r2SCAN+rVV10 and r2SCAN gives Ag2HgSiSe3S (space group Cm) (remark: signs depend on the cell's orientation) a piezoelectric stress coefficient e11 of 0.75 C/m², a piezoelectric stress coefficient e12 of -0.54 C/m², a piezoelectric stress coefficient e13 of -0.16 C/m², a piezoelectric stress coefficient e15 of -0.33 C/m², a piezoelectric stress coefficient e24 of 0.13 C/m² and a piezoelectric stress coefficient e26 of -0.29 C/m².
r2SCAN+rVV10 gives monoclinic GeTeSe (space group P2_1/m) a first-neighbor distance r(Ge–Se) of 2.53 Å and a distance between nearest tellurium atoms of 2.87 Å.